Simulation summary

[LAK] SrCdCr2O8 (space group I-4m2): E_form = -2.08 eV/atom
[PET-OMAD-S (machine-learned potential)] Bi2Zn2Ca (space group P-3m1, No. 164): E_form = -0.26 eV/atom
[DFT (LDA)] AuCr4GeC2 (space group P-6m2, No. 187): E_form = -0.09 eV/atom
[PET-OMat-S (machine-learned potential)] MnCu2GeS4 (space group I-42m, No. 121): E_form = -0.42 eV/atom
[WC] AgCuBa2Sb2 (space group P-6m2, No. 187) (remark: doubtful: it includes the strain energy of another functional's geometry): E_form = -0.75 eV/atom
[DFT-HSE06] BiAuPd5 (space group P4/mmm, No. 123) (remark: doubtful: it includes the strain energy of another functional's geometry): E_form = -0.25 eV/atom
[DFT-PBEsol] Sr2CaTi3O9 (space group Pm): E_form = -3.25 eV/atom
[SOGGA] In7N3P3As (space group Imm2) (remark: doubtful: it includes the strain energy of another functional's geometry): E_form = 0.03 eV/atom